We ran DFT (PBE) on Hf3SiO8 (space group C2/m) (+2% biaxial strain in the (010) plane, other dimensions held) and found that its electron effective mass is 0.65 m₀.

When MgS (space group P6_3mc) is calculated with r2SCAN meta-GGA, the electron effective mass is 0.28 m₀.

When scheelite-type TcAgO4 (+2% uniaxial strain along [001]) is calculated with DFT (PBE) (remark: doubtful), the electron effective mass is 1.05 m₀.

When Al4P2AsSb (space group Pmm2) is calculated with DFT-LDA, the electron effective mass is 0.27 m₀.

When HfSn3F10 (space group Pmmm) (at 9 GPa) is calculated with DFT (PBE), the electron effective mass is 0.42 m₀.

We ran r2SCAN meta-GGA on a 2D slab of In6Se5S (+2% uniaxial strain along a shortest lattice vector, other dimensions held) and found that its electron effective mass is 0.20 m₀.

We ran DFT (PBEsol) on TaYBa2F12 (space group C222) (+2% uniaxial strain along [010]) (remark: doubtful: the differences between the cells may be largely numerical noise or rounding) and found that its electron effective mass is 7.00 m₀.

When Mg7SeSTe5 (space group Cm) is calculated with SCAN, the electron effective mass is 0.22 m₀.

We ran AM05 on ordered SrHf0.5Zr0.5O3 (space group P4/mmm) (on the lattice of Sr2HfTiO6) and found that its electron effective mass is 0.46 m₀.

We ran DFT (PBEsol) on TaLaMg2O6 (space group R-3) (+1% biaxial strain in the (0001) plane) and found that its electron effective mass is 0.90 m₀.

We ran PW91 on ordered CuIn0.5Ga0.5O2 (space group P-3m1) (at 6 GPa) and found that its electron effective mass is 0.48 m₀.

We ran DFT (PBEsol) on ordered Hf0.25Zr0.75Se2 (space group Amm2) (remark: doubtful: the gap is so narrow that the bands may be inverted) and found that its electron effective mass is 0.52 m₀.

When ordered HfSn0.5Si0.5O4 (space group I-4m2) (-4.5% biaxial strain in the (110) plane, other dimensions held) is calculated with r2SCAN meta-GGA, the electron effective mass is 0.62 m₀.

We ran DFT (PBEsol) on Al2BaB2O7 (space group R32) (+1.5% biaxial strain in the (0001) plane) and found that its electron effective mass is 0.53 m₀.

We ran DFT (PBEsol) on w-BN (space group P6_3mc) (+3% uniaxial strain along [0001]) and found that its electron effective mass is 0.41 m₀.

We ran DFT (PBE) on AlBN2 (space group Cm) (-0.5% biaxial strain in the (001) plane) and found that its electron effective mass is 0.76 m₀.